Computed values

BaZrO₃(100)/TiS₂(0001) by r2SCAN+rVV10 with HSE06 band edges → band offset VBM(BaZrO₃) − VBM(TiS₂) -0.74 eV, band offset CBM(BaZrO₃) − CBM(TiS₂) 3.33 eV
Si(110)/GaP(110) by r2SCAN+rVV10 with HSE06 band edges → band offset VBM(Si) − VBM(GaP) 0.35 eV; vs experiment: the interface of Si with GaP: valence band offset 0.8 eV (Si's edge is the higher, photoemission)
CuInS₂(110)/AlInP₂(112) [zincblende (110)], fit 2 by hybrid DFT (HSE06) (remark: not checked against measurements) → band offset VBM(CuInS₂) − VBM(AlInP₂) 0.11 eV, band offset CBM(CuInS₂) − CBM(AlInP₂) -0.88 eV
P63mc InN(11-20) on Fm-3m CrN(100) by r2SCAN+rVV10 with HSE06 band edges → band offset VBM(InN) − VBM(CrN) -0.48 eV, band offset CBM(InN) − CBM(CrN) -1.41 eV
Ba₂TiSi₂O₈(110)/AlGaN₂(010) [wurtzite (10-10)] by r2SCAN+rVV10 with HSE06 band edges → band offset VBM(Ba₂TiSi₂O₈) − VBM(AlGaN₂) -1.29 eV, band offset CBM(Ba₂TiSi₂O₈) − CBM(AlGaN₂) 0.18 eV
AlAs(110)/InGaP₂(100) [zincblende (110)], fit 2 by r2SCAN+rVV10 with dielectric-dependent hybrid r2SCAN band edges (remark: not checked against measurements) → band offset VBM(AlAs) − VBM(InGaP₂) -0.28 eV, band offset CBM(AlAs) − CBM(InGaP₂) 0.06 eV
CdSiAs₂(110)/AgInS₂(110), fit 3 by r2SCAN+rVV10 with HSE06 band edges (remark: this method missed its lab check) → band offset VBM(CdSiAs₂) − VBM(AgInS₂) 0.62 eV, band offset CBM(CdSiAs₂) − CBM(AgInS₂) 0.62 eV
P3121 Te(10-10) on R-3m RbSmSe2(10-14) by r2SCAN+rVV10 with HSE06 band edges (remark: 4f levels left out) → band offset VBM(Te) − VBM(RbSmSe₂) 0.92 eV, band offset CBM(Te) − CBM(RbSmSe₂) -1.18 eV
I4/mmm Sr4As2O(001) on Fd-3m Si(100) by r2SCAN+rVV10 with HSE06 band edges → band offset VBM(Sr₄As₂O) − VBM(Si) -0.30 eV, band offset CBM(Sr₄As₂O) − CBM(Si) 0.33 eV
GdVO₄(100)/InSb(110) by r2SCAN+rVV10 with HSE06 band edges (remark: 4f levels left out) → band offset VBM(GdVO₄) − VBM(InSb) -4.06 eV, band offset CBM(GdVO₄) − CBM(InSb) 0.31 eV
ε-GaSe(0001)/SnSb₂Te₄(0001) by r2SCAN+rVV10 with HSE06 band edges → band offset VBM(GaSe) − VBM(SnSb₂Te₄) -0.68 eV, band offset CBM(GaSe) − CBM(SnSb₂Te₄) 0.89 eV
Sb₂Se₃(100)/SnSe(010) (Cmcm) by r2SCAN+rVV10 with HSE06 band edges → band offset VBM(Sb₂Se₃) − VBM(SnSe) -1.05 eV, band offset CBM(Sb₂Se₃) − CBM(SnSe) -0.20 eV
InGaAs₂(112) [zincblende (110)]/CdGeAs₂(110), fit 3 by r2SCAN+rVV10 (remark: not checked against measurements) → band offset VBM(InGaAs₂) − VBM(CdGeAs₂) 0.03 eV, band offset CBM(InGaAs₂) − CBM(CdGeAs₂) 0.15 eV
P21/m HfSe3(101) on P63mc InN(10-10) by r2SCAN+rVV10 with HSE06 band edges → band offset VBM(HfSe₃) − VBM(InN) 1.63 eV, band offset CBM(HfSe₃) − CBM(InN) 1.78 eV
AlGa₃N₄(010) [wurtzite (11-20)]/InI(010) by r2SCAN+rVV10 with HSE06 band edges → band offset VBM(AlGa₃N₄) − VBM(InI) -1.52 eV, band offset CBM(AlGa₃N₄) − CBM(InI) 0.80 eV
P-4m2 InGaSb2(100) [zincblende (110)] on F-43m CdTe(110) by r2SCAN+rVV10 with HSE06 band edges (remark: not checked against measurements) → band offset VBM(InGaSb₂) − VBM(CdTe) 0.76 eV, band offset CBM(InGaSb₂) − CBM(CdTe) -0.42 eV
BiI₃(011̄2)/hexagonal CdSe(101̄0) by r2SCAN+rVV10 with HSE06 band edges → band offset VBM(BiI₃) − VBM(CdSe) -0.34 eV
F-43m ZnS(110) on I-42d MgSiAs2(100) by r2SCAN+rVV10 with HSE06 band edges → band offset VBM(ZnS) − VBM(MgSiAs₂) -1.12 eV, band offset CBM(ZnS) − CBM(MgSiAs₂) 0.53 eV
InGaAs₂(100) [zincblende (110)]/AlInAs₂(100) [zincblende (110)] by hybrid DFT (HSE06) (remark: not checked against measurements) → band offset VBM(InGaAs₂) − VBM(AlInAs₂) 0.25 eV, band offset CBM(InGaAs₂) − CBM(AlInAs₂) -0.58 eV
Ba₃SiO₅(110)/ZnO(112̄0) by r2SCAN+rVV10 with HSE06 band edges → band offset VBM(Ba₃SiO₅) − VBM(ZnO) 0.41 eV, band offset CBM(Ba₃SiO₅) − CBM(ZnO) 2.83 eV
La₃TaO₇(100)/SrBi₂Ta₂O₉(100) by r2SCAN+rVV10 with HSE06 band edges → band offset VBM(La₃TaO₇) − VBM(SrBi₂Ta₂O₉) 1.12 eV, band offset CBM(La₃TaO₇) − CBM(SrBi₂Ta₂O₉) 2.31 eV
cubic GeTe(100)/TiO₂(100) (P4₂/mnm) by r2SCAN+rVV10 with HSE06 band edges → band offset VBM(GeTe) − VBM(TiO₂) 3.14 eV, band offset CBM(GeTe) − CBM(TiO₂) 0.05 eV
monoclinic Al₂O₃(100)/Ba₂TiO₄(010) by r2SCAN+rVV10 with HSE06 band edges → band offset VBM(Al₂O₃) − VBM(Ba₂TiO₄) -1.44 eV, band offset CBM(Al₂O₃) − CBM(Ba₂TiO₄) -0.56 eV
LaGaO₃(100)/BaSrTi₂O₆(100) [perovskite (110)] by r2SCAN+rVV10 with HSE06 band edges → band offset VBM(LaGaO₃) − VBM(BaSrTi₂O₆) -0.17 eV, band offset CBM(LaGaO₃) − CBM(BaSrTi₂O₆) 2.02 eV
Rb₂Se(111)/LaFeO₃(110) by r2SCAN+rVV10 with HSE06 band edges → band offset VBM(Rb₂Se) − VBM(LaFeO₃) 2.13 eV, band offset CBM(Rb₂Se) − CBM(LaFeO₃) 1.10 eV
In₄Sn₃O₁₂(001)/rhombohedral InSe(0001) by r2SCAN+rVV10 with HSE06 band edges → band offset VBM(In₄Sn₃O₁₂) − VBM(InSe) -2.11 eV, band offset CBM(In₄Sn₃O₁₂) − CBM(InSe) -0.45 eV
La₂O₂S(011̄1)/Ba₂Bi₂O₅(100) by r2SCAN+rVV10 with HSE06 band edges → band offset VBM(La₂O₂S) − VBM(Ba₂Bi₂O₅) 0.10 eV, band offset CBM(La₂O₂S) − CBM(Ba₂Bi₂O₅) 1.45 eV
Si(110)/Ga₂AsP(100) [zincblende (110)] by r2SCAN+rVV10 (remark: not checked against measurements) → band offset VBM(Si) − VBM(Ga₂AsP) -0.03 eV, band offset CBM(Si) − CBM(Ga₂AsP) -0.67 eV
P-3m1 CaZn2P2(0001) on P213 OsSi(100) by r2SCAN+rVV10 with HSE06 band edges → band offset VBM(CaZn₂P₂) − VBM(OsSi) -0.24 eV, band offset CBM(CaZn₂P₂) − CBM(OsSi) 0.46 eV
InP(110)/rhombohedral BaTiO₃(112̄0) by r2SCAN+rVV10 with HSE06 band edges → band offset VBM(InP) − VBM(BaTiO₃) 3.14 eV, band offset CBM(InP) − CBM(BaTiO₃) 0.86 eV
ZnSnAs₂(110)/InGaAs₂(100) [zincblende (110)] by hybrid DFT (HSE06) (remark: not checked against measurements) → band offset VBM(ZnSnAs₂) − VBM(InGaAs₂) 0.01 eV, band offset CBM(ZnSnAs₂) − CBM(InGaAs₂) 0.08 eV
I-42d MgSiAs2(101) on I-42d AgGaS2(101), fit 3 by r2SCAN+rVV10 with HSE06 band edges (remark: this method missed its lab check) → band offset VBM(MgSiAs₂) − VBM(AgGaS₂) 0.35 eV, band offset CBM(MgSiAs₂) − CBM(AgGaS₂) -0.17 eV